Calculated properties

[r²SCAN] Nb5IrB4 (Pmmn): G = 144 GPa, Young modulus = 367 GPa
[r²SCAN+U] CoRhO3 (R3c): bulk elastic modulus = 201 GPa
[r²SCAN] GaTi21O11 (R3m): formation energy per atom = -2.0 eV/atom
[r²SCAN] Y3BiO7 (Cmcm): crystal density = 6.42 g/cc, formation energy ΔEcp relative to the most competing phases = 11 meV atom⁻¹, E_coh per atom = 6.12 eV/atom
[r²SCAN+rVV10, against HSE06's band edges] CdZnAsI (Pna21), Li on Zn's site: acceptor charge transition level referenced to the VBM = 0.64 eV, deepest defect transition level, from the nearer of the VBM and CBM = 0.64 eV
[r²SCAN] KCu6O8 (P4_2/nmc): bulk elastic modulus = 19 GPa
[r²SCAN+rVV10] Rb2CdO2 (001) (Pbcn) (remark: perhaps lowered by a distortion): surface energy = 0.6 J m⁻²
[r²SCAN, against HSE06's band edges] CsAlAs2SeS4 (P1), Ge_As center: acceptor charge transition level referenced to the VBM = 1.44 eV, deepest defect transition level, from the nearer of the VBM and CBM = 1.26 eV
[r²SCAN+DMFT at 600 K] CsMnN2 (Cmce), double counting: following, kelvin: 600: share of the density of states projected onto magnetic ions at the poorer gap edge in dynamical mean-field theory (0 if there is no gap or a wide band sets it) = 0.00 %
[r²SCAN] CoNi2Zn (P4/mmm): total magnetic moment per atom = 0.0 μB per atom
[HSE06 with spin-orbit coupling where it matters, at 300 K] CuAl3P2Se2 (P-4m2): hole density-of-states effective mass (HSE06) = 1.46 m0
[r²SCAN] CaIrSi (211) (P2_13): surface energy = 1.2 J m⁻²
[r²SCAN+rVV10] Cd2SiS4 (Pnma): total magnetic moment per atom = 0.0 μB per atom
[r²SCAN+rVV10] CuGa3Te5 (P2_13): crystal density = 5.73 g/cc, formation energy ΔEcp relative to the most competing phases = 50 meV atom⁻¹, E_coh per atom = 3.17 eV/atom
[r²SCAN+rVV10] K2Bi2Ti3O10 (Aea2) (remark: or more): largest principal value of the conduction-band effective mass tensor = 50 m0, maximum eigenvalue of the hole effective-mass tensor = 50 m0
[r²SCAN] ZrTi5N5 (Cm), dilute Cu solute: enthalpy of solution of Cu = 2.52 eV, ΔH_sol(Cu) at saturation = 2.62 eV, relaxation volume of the Cu solute = 10.1 Å³, ΔH_sol(saturation) − ΔH_sol(elemental reference) = 0.10 eV
[HSE06] AlP (P4_2/mnm): theoretical direct band gap = 2.56 eV [experiment: AlP (F-43m): smallest direct gap 3.6 eV (298 K, at zone centre)]
[r²SCAN] Ta4Si3N8 (P63/mmc): G = 245 GPa, Young modulus = 582 GPa
[r²SCAN+rVV10] CaC2S2O6F6 (0001) (R-3): surface energy = 0.1 J m⁻²
[the study of adsorption in HSE06 (starting from r²SCAN's structures)] Pt8Ge5As3Se8 (001) (P1) (remark: on one of two sides that nearly tie): Ead of H using HSE06 = -0.29 eV, Ead of S using HSE06 = 0.93 eV, hydrogen adsorption energy minus sulfur adsorption energy with the HSE06 hybrid functional = -1.22 eV
[r²SCAN] Rb2GdScO4 (Pc): cell volume per atom = 21 Å³ per atom
[r²SCAN+U+rVV10] MnCrHfO7 (0001) (R-3): semilocal electron affinity χ = E_vac − EC = 6.55 eV, ionization energy (IE) calculated with a semilocal XC functional = 9.14 eV
[r²SCAN] La2GaAlO6 (R-3): formation energy per atom = -3.3 eV/atom
[r²SCAN] BiIn2O3F3 (010) (P2/c): surface energy = 0.3 J m⁻²
[r²SCAN+U] Fe9O10 (P-1): cell volume per atom = 10 Å³ per atom
[r²SCAN] ScHf5S8 (Cm): formation energy per atom = -1.8 eV/atom
[r²SCAN+rVV10] Sc(O2)(OH)·3H2O (Cm): cell volume per atom = 8 Å³ per atom
[r²SCAN+U] NaNi2O4 (R-3m): cell volume per atom = 11 Å³ per atom
[r²SCAN+rVV10] TlInCl2 (P4mm): bulk elastic modulus = 23 GPa
[optB86b-vdW] Cs2Sr2S3 (R-3m): cell volume per atom = 34 Å³ per atom
[HSE06] CaMnSi (P4/nmm): theoretical direct band gap = 0.44 eV
[r²SCAN] ScCuSb (10-16) (P-6m2): surface energy = 1.0 J m⁻²